{"compound": "4H-silicon carbide", "system": "magnesium–boron complex (Mg_Si–B_Si), polytype: 4H, charge: -2, electron spin: 1/2, sites: quasi-cubic Si + quasi-cubic Si, symmetry: ~C1", "method": "PBEsol on HSE06 geometries", "net unpaired spin on all boron atoms combined [electrons]": 0.00, "net unpaired spin on all carbon atoms combined [electrons]": 0.87, "net unpaired spin on all magnesium atoms combined [electrons]": 0.06, "net unpaired spin on all silicon atoms combined [electrons]": 0.07}
{"compound": "h-boron nitride", "system": "silicon–beryllium complex (Si_B–Be_B), defect charge +1, spin quantum number S = 1/2, quasi-C1 symmetry, lattice fixed at experiment", "method": "r2SCAN on HSE06 geometries", "net unpaired spin on all boron atoms combined [electrons]": -0.07, "net unpaired spin on all beryllium atoms combined [electrons]": 0.00, "net unpaired spin on all nitrogen atoms combined [electrons]": 1.08, "net unpaired spin on all silicon atoms combined [electrons]": 0.00}